Computed values

With r²SCAN, we obtain for Y<sub>3</sub>PdAg<sub>2</sub> (P-3m1, #164) (constrained to the Y<sub>3</sub>PdZn<sub>2</sub> lattice) a density of states within about 0.2 eV of the Fermi level of 0.604 states/eV per atom.
Calculations on ordered CuAlSe<sub>0.5</sub>S<sub>0.5</sub>Te (C2, #5) (+3% [010] uniaxial strain, lateral dimensions fixed) with r²SCAN yield an energy relative to the unstrained cell of 5.426 meV/atom and a uniaxial stress, positive in tension of 2.416 GPa.
With r²SCAN, we obtain for TaVSn (Imma) (on the lattice of TaVAl) an electron-phonon coupling constant λ of 0.474 and an electrons' mean free path at 300 K of 3.438 nm.
Calculations on Pb2HfTiO6 (Imm2) (at 4 GPa) with SevenNet-l3i5+D3(BJ) (machine-learned potential) yield a volume of 13.8 Å³ per atom.
With r²SCAN, we obtain for Cu<sub>2</sub>CaSiS<sub>3</sub>Se (Cm, #8) a density of 3.776 g/cm³, a mean distance to the nearest neighbour of 2.264 Å, a lattice constant a of 8.123 Å, a lattice constant b of 8.579 Å, a lattice constant c of 6.106 Å and a β of the conventional cell of 130.0 °.
Calculations on ordered BeTe<sub>0.75</sub>S<sub>0.25</sub> (Pm, #6) with HSE06+D3 yield a mean distance from Te to its 4 nearest neighbours of 2.440 Å and a mean distance from S to its 4 nearest neighbours of 2.162 Å.
With PET-OMat-S (machine-learned potential), we obtain for ordered Ga<sub>0.6</sub>Al<sub>0.4</sub>As<sub>0.2</sub>Sb<sub>0.8</sub> (Imm2, #44) (under uniaxial strain of +0.75% in the [010] direction) a volume of 28.9 Å³ per atom.
Calculations on ordered Mg<sub>0.5</sub>Cd<sub>0.25</sub>Zn<sub>0.25</sub>O (Cm, #8) with PBEsol+U yield a calculated smallest direct gap of 1.520 eV.